Computed values

With r2SCAN, we obtain for hydrogen interstitial defect in a-Sn-Zn-O, Sn/Zn = 1/1 (155-atom sample no. 2) (remark: a learned potential made the glass; not checked against measurements) a mean energy over all O sites, relative to the most stable form found (charge +1) of 0.87 eV and a standard deviation of the energy over all O sites (charge +1) of 0.44 eV.